Simulation summary

According to MS-B86bl, Ba2SrTaO6 (#14) has a near-Fermi-level density of states (DOS, window half-width ≈ 0.4 eV) of 0.972 states/eV per atom.

At the PBEsol level, ScZr4In (#65) (remark: without LO-TO splitting) shows a highest-frequency Γ mode without LO–TO splitting of 198 cm^-1.

At the rev-vdW-DF2 level, a neutral Rh vacancy in Y4Ru3Rh (P4/mmm) (32-atom cell) shows a near-Fermi-level density of states (DOS, window half-width ≈ 0.4 eV) of 0.743 states/eV per atom.

According to PBEsol, the MoCo2 (10-10) surface (#194) (4.0 Å film) has an average nearest-neighbour interatomic distance of 2.308 Å, an extent of the slab's atomic coordinates along the surface normal of 2.728 Å and a shortest interatomic contact of 2.261 Å.

At the r2SCAN level, the Sn_Sb defect in AgCu2SbSe4 (#121) (1 in 4) shows a near-Fermi-level density of states (DOS, window half-width ≈ 0.4 eV) of 0.341 states/eV per atom.

According to HSE06, Ag2P2O7 (#12) has a near-Fermi-level density of states (DOS, window half-width ≈ 0.4 eV) of 0.145 states/eV per atom.

According to r2SCAN, YAgSe2 (#10) has a volume of 26 Å^3/atom.

According to HISS, the MnCo4Al5 (1 1 0) surface (#123) (4.0 Å film) has a calculated band gap of 0.0 eV.